DFT results

Calculations on an In atom (bonded to 4 O; 3.07 Å from the defect) at interstitial H (charge -1; as H on metal; nearest metals Zn at 1.7 Å, In at 1.9 Å, Ga at 2.9 Å, In at 3.1 Å and Ga at 3.5 Å) in non-crystalline InGaZnO₄ formed by cooling at 270 kelvin per picosecond with r2SCAN (remark: not checked against measurements; a learned potential made the glass; usually not the lowest form at this charge; includes a lasting rearrangement of the glass; without the cell's charged background, about 0.2 eV higher per unit of positive charge; with the core hole its sign may differ) yield an In 1s binding energy shift without final-state effects, relative to the In average in the defect-free film of -0.42 eV and a defect-induced initial-state shift in the In 1s binding energy of the same atom of -0.17 eV.